interstitially incorporated Ni in amorphous SrTiO3, charge: 0, configurational average over supercells | DD-PBE0 on r²SCAN geometries (remark: not checked against measurements; a learned potential made the glass; an electronic state is unsure) | ΔE‡ for 10 Å migration from the lowest-energy site: 1.79 eV